[B2GP-PLYP-D3(BJ)//ωB97X-D3(BJ)] dissociative electron ionisation of an isolated HfH₂F molecule giving neutral HfH₂, F⁺ and 2 outgoing electrons (remark: not checked against measurements; a structure keeps a stray imaginary mode): thermochemical threshold energy at 0 K = 24.52 eV
[LAK on r2SCAN geometries] indium zinc oxide (amorphous, 1 In per 2 Zn), Zn atom (bonded to 4 O at 1.91 to 2.28 Å), quenched sample no. 1, free of defects (remark: such values missed their lab check; a learned potential made the glass): quadrupole coupling C_Q of ⁶⁷Zn = 52.7 MHz
[HISS] monoclinic HfO2 (space group P21/c), interstitial Hf, net spin 0 μB at charge +4 and 1 μB at charge +3 (remark: an unsure charge correction; the host also self-traps holes; such values missed their lab check): emission width at 0 K (hole capture at charge +3) = 0.51 eV
[LAK on r2SCAN geometries] amorphous In-Ga oxide (In:Ga = 3:1), O atom (bonded to 2 In and 1 Ga; 3.32 Å from the defect) at an O vacancy holding one H (charge -1; as H on metal; the missing O was bonded to 3 In and 1 Ga; nearest metals Ga at 1.3 Å, In at 1.7 Å, In at 2.6 Å, In at 2.6 Å and In at 3.7 Å) (remark: such values missed their lab check; a learned potential made the glass; metals trap two of the electrons, and in HSE06 such forms are almost never as stable as charge +1): quadrupole coupling C_Q of ¹⁷O = 4.24 MHz